We ran r2SCAN on a neutral silicon-on-cobalt antisite defect (Si_Co) (next to 8 Si) in tetragonal MoCo3Si5 in No. 119 (36-site supercell) and found that its density of states within about 0.4 eV of the Fermi level is 0.311 states/eV per atom.

We ran r2SCAN on a neutral Cu-on-Ni antisite in Ba2NiCu in R3m (28-atom cell, from the pure elements) and found that its formation energy is -0.15 eV.

We ran LDA on monoclinic SnPb5S3TeSe2 in No. 8 (remark: doubtful: it includes the strain energy of another functional's geometry) and found that its energy of mixing from SnPb5S3Te3 and SnPb5S3Se3 in the Cm structure is 0.816 meV/atom.

When a cobalt atom occupying a manganese lattice site (Co_Mn) in cubic MnRu2Sb in No. 225 (on 1 of 8 sublattice sites) is calculated with HSE12s, the density of states within about 0.4 eV of the Fermi level is 0.313 states/eV per atom, the spin polarisation near the Fermi level is 44.06 %, the net spin moment of the cell is 32.86 μB and the largest spin moment on one atom is 4.335 μB.